DFT results

Within r2SCAN, a (3 3 1)-oriented Al2PtLi surface (space group #225) is found to have a work function of 3.71 eV.
Within r2SCAN, Ba3Ge2Si2Se (space group I4cm) is found to have a density of 4.62 g/cm³, an energy above competing phases of -11 meV/atom and a cohesive energy of 4.23 eV/atom.